First-principles data

- trigonal ReMoS2Te2 [P3m1, No. 156], +2% biaxial strain parallel to (0001): PBE+D3(BJ) length of lattice vector a 3.343 Å, unit cell dimension c 12.66 Å, crystal density 8.154 g cm⁻³, average nearest-neighbor distance 2.511 Å, shortest Mo nearest-neighbour distance 2.424 Å, longest Mo bond length in the first coordination shell 2.713 Å